## Be2STe (I-42d), under biaxial strain of +3.6% in the (001) plane
r2SCAN results
a: 5.456 Å
c-axis lattice parameter: 10.19 Å
ρ: 3.892 g/cm³
average nearest-neighbor distance ⟨dNN⟩: 2.247 Å
minimum distance from S to its nearest neighbors: 2.175 Å
longest center-to-vertex distance in the S coordination polyhedron: 2.175 Å

## HfAuCuIn intermetallic (F-43m), with the lattice vectors of HfPdCuIn
PBEsol results
DOS within ~0.2 eV of EF: 0.318 states/eV per atom
mean Fermi velocity ⟨vF⟩: 7.273 10⁵ m/s